Th3N4 (space group I-43d)
functional: TASK
calculated TASK band gap indirectness (E_dir − E_g): 0.00 eV

ZrNbWO₆(AsO₄) (space group P2, monoclinic)
functional: TASK
calculated TASK band gap indirectness (E_dir − E_g): 0.02 eV

Li2TiO2 (space group P63/mmc)
functional: TASK
calculated TASK band gap indirectness (E_dir − E_g): 0.10 eV

barium tellurite (space group R3m, rhombohedral)
functional: TASK
calculated TASK band gap indirectness (E_dir − E_g): 0.00 eV

InO(NO₃) (space group P1̄, triclinic)
functional: TASK
calculated TASK band gap indirectness (E_dir − E_g): 0.00 eV

AgIn₅Se₈ (space group P4̄2m, tetragonal)
functional: TASK
calculated TASK band gap indirectness (E_dir − E_g): 0.11 eV

Rh2O3(II)-type indium(III) oxide
functional: TASK
calculated TASK band gap indirectness (E_dir − E_g): 0.00 eV

NaBaMgGaSe₄ (space group I4̄, tetragonal)
functional: TASK
calculated TASK band gap indirectness (E_dir − E_g): 0.30 eV

aluminum oxyfluoride (space group Cmmm, orthorhombic)
functional: TASK
calculated TASK band gap indirectness (E_dir − E_g): 0.31 eV

2H-molybdenum diselenide
functional: TASK
calculated TASK band gap indirectness (E_dir − E_g): 0.41 eV

LuHfNb₃W₃O₂₀ (space group Cmm2, orthorhombic)
functional: TASK
calculated TASK band gap indirectness (E_dir − E_g): 0.00 eV

Ag₃In₄AsS₆ (space group R3, rhombohedral)
functional: TASK
calculated TASK band gap indirectness (E_dir − E_g): 0.00 eV

LiMg₂TaN₃F (space group Amm2, orthorhombic)
functional: TASK
calculated TASK band gap indirectness (E_dir − E_g): 0.72 eV

K5Na2Mg7H8F13 (space group P-4m2)
functional: TASK
calculated TASK band gap indirectness (E_dir − E_g): 0.70 eV

GeSiAs₂ (space group R3m, rhombohedral)
functional: TASK
calculated TASK band gap indirectness (E_dir − E_g): 1.08 eV

Be₅SiAs₂Se₄ (space group P4̄m2, tetragonal)
functional: TASK
calculated TASK band gap indirectness (E_dir − E_g): 0.00 eV

YAgOTe (space group P4/nmm, tetragonal)
functional: TASK
calculated TASK band gap indirectness (E_dir − E_g): 0.06 eV

CuGaSi₂As₄ (space group I4̄, tetragonal)
functional: TASK
calculated TASK band gap indirectness (E_dir − E_g): 0.29 eV

AlTiTaO₆ (space group P4₂nm, tetragonal)
functional: TASK
calculated TASK band gap indirectness (E_dir − E_g): 0.00 eV

CdZnGeSe4 (space group I-4)
functional: TASK
calculated TASK band gap indirectness (E_dir − E_g): 0.00 eV

CdSi7P2 (space group I-4m2)
functional: TASK
calculated TASK band gap indirectness (E_dir − E_g): 0.00 eV

Y₂Si₃O₃N₄ melilite
functional: TASK
calculated TASK band gap indirectness (E_dir − E_g): 0.63 eV

CaBe₃O₄ (space group P6̄2c, hexagonal)
functional: TASK
calculated TASK band gap indirectness (E_dir − E_g): 0.00 eV

BaSnO2 (space group P21/c)
functional: TASK
calculated TASK band gap indirectness (E_dir − E_g): 0.02 eV